Task: estimate the PBEsol+SOC result for Ba₂LaRuO₆ (R3̄) (uniaxial strain ∥ [11̄00]: -0.8%).
Answer: net magnetic moment 0.3 μB/atom

Task: estimate the HISS result for UGe₃ (Pm3̄m).
Answer: density of states within about 0.2 eV of the Fermi level 0.614 states/eV per atom and mean Fermi velocity 4.963 10⁵ m/s

Task: estimate the r2SCAN meta-GGA result for NbCoPtAl (F4̄3m).
Answer: calculated band gap 0.0 eV

Task: estimate the GGA-PBEsol result for La₄Zn₄InGa₃ (Pm).
Answer: density of states within about 0.4 eV of the Fermi level 0.585 states/eV per atom

Task: estimate the PET-MAD-S 1.6 (machine-learned potential) result for SnGeSe2 (C2/m).
Answer: volume 25 Å³/atom

Task: estimate the r2SCAN meta-GGA result for Hg₃Zn₅S₆Se₂ (P3m1) (ε_biax = -0.8% in the (0001) plane).
Answer: lattice constant a 3.928 Å, lattice constant c 26.77 Å, density 5.938 g/cm³, mean distance to the nearest neighbour 2.398 Å and strain normal to the (0001) plane 0.519 %

Q: What does PET-OMat-S (machine-learned potential) give for SrRuFeP2 (I-4m2)?
A: The shear modulus (Hill average) is 45.43 GPa, the Young's modulus (Hill average) is 114.7 GPa, the elastic constant C11 is 189.8 GPa, the elastic constant C12 is 77.07 GPa, the elastic constant C13 is 47.85 GPa and the elastic constant C33 is 80.18 GPa.

Q: What does GGA-PBEsol give for TiRhCu₂ (I4/mmm) (uniaxial strain ∥ [100]: -1.5%)?
A: The volume is 13 Å³/atom.